{"formula": "NH4PbBr3", "sg": "Pnma", "xc": "HSE", "calculated minimum direct band gap [eV]": 3.73}